First-principles data

PBE gives Cr2MoSi (space group Ama2) a N(E) within ~0.4 eV of EF of 0.688 states/eV per atom and a mixing energy relative to Cr3Si and Mo3Si in the Pm-3n structure of 49.95 meV/atom.

r2SCAN gives a (010) slab of MoSi2C3 (space group Imm2) (t_film = 19.2 Å) (remark: doubtful: it includes the strain energy of another functional's geometry) a specific surface energy of 1.7 J/m^2.